Computed values

| crystal | theory | result |
|---|---|---|
| t-HfO2 (001) on top of zinc metagermanate (0001) | r2SCAN+rVV10 | work of separation 0.838 J/m²; shortest distance across 1.96 Å; interface dipole 0.272 eV |
| magnesium (0001) on top of scandium digermanide (010), lattice match 3 | r2SCAN+rVV10 | work of separation 2.25 J/m²; shortest distance across 2.74 Å; contact potential -1.32 eV |